DFT results

[r²SCAN] Th5Pb3 [P63/mcm]: elastic stiffness constant C11 = 129 GPa, elastic stiffness constant C12 = 67.9 GPa, elastic stiffness constant C13 = 34.6 GPa, elastic stiffness constant C33 = 139 GPa, elastic stiffness constant C44 = 27.1 GPa
[r²SCAN] trigonal Cu4NaS4 [P-3m1]: elastic stiffness constant C11 = 140 GPa, elastic stiffness constant C12 = 78.5 GPa, elastic stiffness constant C13 = 19.5 GPa, elastic stiffness constant C33 = 105 GPa, elastic stiffness constant C44 = 12.0 GPa, elastic stiffness constant C14 = -6.3 GPa
[r²SCAN] orthorhombic Al2Ru3Si [Cmmm]: elastic stiffness constant C44 = 138 GPa, elastic stiffness constant C55 = 130 GPa, elastic stiffness constant C66 = 127 GPa
[r²SCAN] rhombohedral Li2O3Re [R-3c]: elastic stiffness constant C11 = 302 GPa, elastic stiffness constant C12 = 92.7 GPa, elastic stiffness constant C13 = 96.2 GPa, elastic stiffness constant C33 = 394 GPa, elastic stiffness constant C44 = 117 GPa, elastic stiffness constant C14 = -29.6 GPa
[r2SCAN+U] PbFe3(P2O7)2 [P21/c]: elastic stiffness constant C46 = -2.3 GPa
[r2SCAN+rVV10] Y6SiTe3S2 [C2/m]: elastic stiffness constant C46 = 23.1 GPa
[r²SCAN] Ca3Pd3Zn [Cmcm]: elastic stiffness constant C44 = 33.2 GPa, elastic stiffness constant C55 = 27.2 GPa, elastic stiffness constant C66 = 27.3 GPa
[r²SCAN] LaY3Sc4O12 [Pm]: elastic stiffness constant C46 = -3.5 GPa